| compound | symmetry | case | method | remark | result |
|---|---|---|---|---|---|
| aqueous-phase reaction in which peroxyacetic acid oxidizes the Si–H bond of the silicon model cluster SiH₂(SiH₃)–H | - | 3 further explicit waters, etchant at 1 mol/L, an alternative to the lowest path found, multistep oxidation | PBE0-D3(BJ)/SMD//B3LYP-D4 | this method missed its lab check | Gibbs energy barrier at 25 °C (largest rise from the reactants or any minimum reached first) 126.7 kJ/mol |
| bare (0001)-oriented cobalt surface | - | surface Co atom (bonded to H and 9 Co, and to N of the adsorbate; 0.2 Å above the adsorbate-free surface's top heavy atom) beside the adsorbed product of the step NMe2* → MeN=CH2* + H* (earlier: NMe2 is adsorbed alone), coverage 1.19 per nm² | r2SCAN+rVV10 | the product may have lower forms | bond length Co-H 1.76 Å; shortest bond length Co-Co 2.42 Å; longest bond length Co-Co 2.63 Å; bond length Co-N (to the adsorbate) 2.01 Å |
| beta-Ga₂O₃ | - | Na atom occupying a Ga lattice site, on the Ga site with 6 O neighbours at a mean 2.00 Å, net spin 0 μB at charge 0 and 1 μB at charge -1 | HISS | a lower electronic state was found; one vibration describes it poorly; the host also self-traps holes; such barriers missed their lab check, and real ones can be far lower | classical capture barrier from the configuration-coordinate curves (hole capture at charge -1) 0.79 eV |
| AlH2(EtCp) adsorbed on Al/Ru-terminated RuAl(110) | - | - | r2SCAN+rVV10//rev-vdW-DF2 | the same calculation in rev-vdW-DF2 missed its lab check on binding energies; an adsorbate's ring lies on the surface, and has nearly left its metal; the slab's lower magnetic state isn't used | harmonic free energy of adsorption at 10 Pa (200 °C) -3.46 eV; harmonic free energy of adsorption at 10 Pa (300 °C) -3.14 eV; harmonic free energy of adsorption at 10 Pa (400 °C) -2.83 eV |
| Cl-precovered Rh(211) (5.6 Cl per nm²) with adsorbed H₂ | - | 1.07 nm² cell | rev-vdW-DF2 | this method missed its lab check on clean surfaces; it may split as it lands | change in adsorption energy from the clean surface (positive if weaker) 0.31 eV |
| scission of surface-bound CH₃CH₂CCHCCHCH into surface-bound CHCHCCHC and C₂H₅ on the Co/Si termination of CoSi₂(110) | - | - | RPBE//rev-vdW-DF2 | not checked against measurements | reaction energy (each species adsorbed separately) 0.63 eV |
| orthorhombic HfO₂ | Pca2₁, orthorhombic | O vacancy paired with a Si atom occupying a Hf lattice site, charge +2, at a 3-fold site of O, C1 symmetry, local vibrational mode: the 2nd highest of 2, mainly a stretch of O-Si | r2SCAN | its lab check passed, but had no case like this; the structure may be metastable in r2SCAN; may lie within the host's longitudinal optical band | isotope shift of the harmonic wavenumber (³⁰Si in place of ²⁸Si at the defect's Si) -8.3 cm-1; isotope shift of the harmonic wavenumber (¹⁸O in place of ¹⁶O at an O 1.67 Å from the defect's Si) -14.8 cm-1 |
| one Fe atom on free-standing graphene with a four-atom vacancy (one C plus its three nearest neighbours removed) whose 6 rim atoms each carry one H | - | - | r2SCAN+rVV10 | not checked against measurements; leaving the opening costs more | barrier to pass through the sheet from where it lands 0.68 eV |
| I-precovered Mo(110) (6.2 I per nm²) with adsorbed CH₂ | - | 1.12 nm² cell | optB88-vdW//rev-vdW-DF2 | the same calculation in rev-vdW-DF2 missed its lab check on clean surfaces | formation energy (against CH4(g) and H2(g)) 0.63 eV; change in adsorption energy from the clean surface (positive if weaker) 0.33 eV |
| freestanding (001)-oriented monoclinic ZrO₂ (P21/c) thin film with a thickness of 6 cation layers | - | 2×1 cell, bare, doped with 2 La for Zr and 1 O vacancy per 54 Å² cell, dopants in the middle layers | r2SCAN+rVV10 | not checked against measurements; the doped film is only metastable | mean change on doping in the bond vectors of cation layer 1 (counted from the surface, mean of both faces) 0.17 Å; mean change on doping in the bond vectors of cation layer 2 (counted from the surface, mean of both faces) 0.33 Å; mean change on doping in the bond vectors of cation layer 3 (counted from the surface, mean of both faces) 0.42 Å |
| breaking of the Y-O bond by H₃PO₄(aq) in yttrium silicate modeled as the cluster Y(OH)₂(H₂O)-OSi(OH)₃ | - | 3 further explicit waters, etchant at 1 mol/L, a path on which the metal first binds the new group | r2SCAN-D4/SMD//B3LYP-D4 | this method missed its lab check; includes the metal's uptake of water; the metal may hold too few waters; forms with a further bridge, which can be much lower, were left out | Gibbs energy of the reactant complex relative to the separated reactants (25 °C) -120.2 kJ/mol; Gibbs energy of the first transition state relative to the separated reactants (Y-O forms, 25 °C) -102.3 kJ/mol; Gibbs energy of the second transition state relative to the separated reactants (Y-O forms, 25 °C) -119.8 kJ/mol; Gibbs energy of the second intermediate relative to the separated reactants (with the bond whole and a new group other than water on the metal, 25 °C) -148.3 kJ/mol |
| Cl:Si₀.₅Ge₀.₅(100)-(2×1) with both atoms of every dimer singly Cl-terminated | - | Ru atom (bonded to 4 O) of intact adsorbed RuO4, coverage 0.82 per nm² | r2SCAN ΔSCF on r2SCAN+rVV10 geometries | its lab check passed, but had no case like this; one random arrangement of the alloy; its calibration, in a metal, may not carry over; at best metastable, as a reacted form is lower; a bond of the surface opens; less sure, as electrons probably drifted into a level that the hole pulls down; functionals disagree widely; less sure for a transition metal in a compound | core-level Ru 3d5/2 binding energy (from the vacuum level of the adsorbate-free surface, calibrated to one measured line) 289.79 eV |
| interstitial O near the interface of amorphous ZrO2 on amorphous Al2O3 | - | 4.3 Å into the amorphous ZrO2 from interface 1, bonded to 1 O + 2 Zr at charge +2, bonded to 3 Zr at charge -2, Fermi level at the VBM of amorphous ZrO2, against O2 molecules | HSE06 | one site in one model; not checked against measurements | formation energy (charge 0) 0.53 eV; formation energy (charge -1) 3.15 eV |
| gaseous Rh(dmae)2 | - | name: bis(2-dimethylaminoethoxo)rhodium | binary-encounter-Bethe (BEB) theory on G0W0 levels//ωB97X-D3(BJ) | not checked against measurements | total electron-impact ionization cross section at 50 eV 38.8 Å²; total electron-impact ionization cross section at 70 eV 41.1 Å²; total electron-impact ionization cross section at 100 eV 40.2 Å²; total electron-impact ionization cross section at 200 eV 32.3 Å²; total electron-impact ionization cross section at 500 eV 19.1 Å²; total electron-impact ionization cross section at 1000 eV 11.7 Å² |
| C dangling bond on a C adatom above a subsurface second-layer C, back-bonded to three Si, near the interface of SiO₂ with the polar (0001) and (000-1) faces of 4H-SiC | - | 0.5 Å into the amorphous SiO2 from interface 1, the Si face, (0001), of 4H-SiC against SiO2, total charge 0, reaction: among the atoms of C• + H2O, a step that breaks Si-C and O-H and forms C-H | LC-ωPBE | one path at one site in one model; a more direct path may be much lower; not checked against measurements | energy of the transition state relative to the neutral dangling bond alone and H2O in the gas 0.12 eV |
| A-type La₂O₃ | - | Be atom occupying a La lattice site, with the pure elements as reservoirs | r2SCAN with HSE06 band edges | not checked against measurements | formation energy with Fermi level in mid gap 4.16 eV; most stable charge with Fermi level in mid gap -1 e |
| β-Si₃N₄(0001) with respective NH₂ and NH surface densities of 6.0 and 6.0 nm⁻² | - | reaction N-H* + SiHMe3 → N-SiMe3* + H2 (first ligand exchange), 1.50 nm² cell | transition-state theory on HSE06-D3(BJ)//r2SCAN+rVV10 with a CCSD(T) cluster correction | r2SCAN+rVV10 missed its lab check on barriers | log10 of the rate constant of crossing the barrier in s⁻¹ (from the adsorbed state, 300 °C) -4.3; log10 of the rate constant of crossing the barrier in s⁻¹ (from the adsorbed state, 400 °C) -2.0 |
| gallium zinc oxide (amorphous, 5 Ga per 1 Zn) | - | Ga atom (neighbours O at 1.86, 1.90, 1.99, 2.11, 2.22 and 2.22 Å; nearest metal Ga at 2.89 Å; 5.14 Å from the defect) at an O vacancy holding one H (charge 0; as H on metal; the missing O was bonded to 3 Ga; nearest metals Ga at 2.0 Å, Ga at 2.0 Å, Ga at 2.1 Å, Ga at 3.2 Å and Ga at 3.4 Å) | HSE06 on r2SCAN geometries | a learned potential made the glass; it may ionize in a larger cell; this form is never the stable one in HSE06 | net s spin on the atom (in its PAW sphere) 0.009 electrons; net p spin on the atom (in its PAW sphere) 0.006 electrons; net d spin on the atom (in its PAW sphere) 0.001 electrons |
| zinc-blende InP | F4̄3m, cubic | Si atom occupying an In lattice site paired with a Be atom occupying an In lattice site, charge 0, atom: Si with 4 P at 2.30 to 2.31 Å, part of the defect | HSE06 ΔSCF on r2SCAN geometries | such values missed their lab check; one k-point can split like atoms by about 0.3 eV; the frozen core may make Si's shifts 10 to 20% too large | core-level Si 2p binding-energy shift (relative to Si on In's site at charge +1) -0.28 eV |
| Pca2₁ Hf₀.₅Zr₀.₅O₂ with 6.25% Mg on cation sites, compensated by vacancies on 3.12% of O sites | - | (111) film at -2% biaxial strain, one quasi-random Hf15Zr15Mg2O62 cell, uniform polarization reversal with oxygen crossing the cation planes, through Pbcm | r2SCAN+rVV10 | this method missed its lab check; real films switch at far lower fields | intrinsic coercive field from the path's steepest slope (forward) 20.9 MV/cm; intrinsic coercive field from the path's steepest slope (backward) 15.2 MV/cm |
| amorphous SiO2 with 4.1 Si-CH3 per nm² | - | one impact of a neutral 50 eV Ar atom, incident along the normal, on a line that passes 0.98 Å from H 1.2 Å above the top and 1.54 Å from H 1.4 Å above the top, slab at 0 K, depths below the host's highest atom, negative above it | r2SCAN molecular dynamics | the total energy wasn't well conserved; one trajectory, not a mean; a learned potential made the glass | kinetic energy of the slab (at 310.5 fs) 13.62 eV |
| ZB GaAs | - | O atom occupying an As lattice site paired with a Be atom occupying a Ga lattice site, charge 0, C3v symmetry | RPBE at r2SCAN's lattice | - | mean distance from O to 3 Ga neighbours (for the defect's O, 64-site cell, one k-point) 2.031 Å; mean distance from Be to 3 As neighbours (for the defect's Be, 64-site cell, one k-point) 2.194 Å |
| MoS₂, 6 layers, stacked AbA BcB AbA CaC AbA BcB | - | sites lettered from the bottom, anions in capitals | r2SCAN+rVV10 | - | lattice constant (fixed at the lone layer's) 3.171 Å; electrostatic potential step (vacuum above minus below) -54.2 mV; out-of-plane 2D polarization (positive upward) -0.480 pC/m |
| amorphous phase of In-Ga-Zn-O with 5:1:3 cation stoichiometry | - | In atom (bonded to 6 O; 3.00 Å from the defect) at an O vacancy holding one H (charge -1; as H on metal; the missing O was bonded to 1 In, 1 Ga and 1 Zn; nearest metals Zn at 1.5 Å, In at 2.1 Å, Ga at 2.5 Å, Zn at 3.3 Å and Zn at 3.4 Å) | r2SCAN | not checked against measurements; a learned potential made the glass; it may ionize in a larger cell; metals trap two of the electrons, and in HSE06 such forms are almost never as stable as charge +1; without the cell's charged background, about 0.2 eV higher per unit of positive charge; with the core hole its sign may differ | initial-state In 1s binding-energy shift (relative to its element's mean in the defect-free film) -0.23 eV; initial-state In 1s binding-energy shift (relative to the same atom without the defect) 0.02 eV |